First-principles data

DD-r2SCAN gives a complex of a substitutional Nb impurity at the Hf site and a Hf monovacancy in monoclinic hafnium oxide (P21/c) (in its lowest form at each charge) (remark: not checked against measurements) a relaxation volume (charge -3, Fermi level at the valence band top) of 6.0 Å³, a relaxation volume (charge -3, Fermi level at the conduction band bottom) of 2.3 Å³, a slope of the formation energy with tensile biaxial strain in the (001) plane (charge -3, Fermi level at the valence band top) of -159 meV/% and a slope of the formation energy with tensile strain under uniaxial stress along [100] (charge -3, Fermi level at the valence band top) of -163 meV/%.
DD-r2SCAN predicts that a complex of a substitutional F impurity at the C site and a substitutional Mg impurity at the Si site in 4H-silicon carbide (in its lowest form at each charge) (remark: not checked against measurements) has a relaxation volume (charge -1, Fermi level at the valence band top) of 10.4 Å³, a relaxation volume (charge -1, Fermi level at the conduction band bottom) of 9.9 Å³, a slope of the formation energy with tensile biaxial strain in the (001) plane (charge -1, Fermi level at the valence band top) of -71 meV/%, a slope of the formation energy with tensile strain under uniaxial stress along [100] (charge -1, Fermi level at the valence band top, minimum over orientations) of -66 meV/% and a slope of the formation energy with tensile strain under uniaxial stress along [100] (charge -1, Fermi level at the valence band top, maximum over orientations) of 46 meV/%.